Computed values

PbSe (Cmcm), sheet, 2 layers by GLLB-SC -> mean electron mass 0.15 electron masses
monoclinic LaBr2Cl (#6) by PBEsol (remark: doubtful) -> mean electron mass 8.09 electron masses
monoclinic W3S4Se2 (#8) by PBE -> mean electron mass 0.52 electron masses
orthorhombic SnMoO5 (#26) by r2SCAN (remark: doubtful) -> mean electron mass 1.77 electron masses